tetragonal KFeSb (space group P4/nmm) was studied in r2SCAN+rVV10, where its E_f equals -0.21 eV atom⁻¹.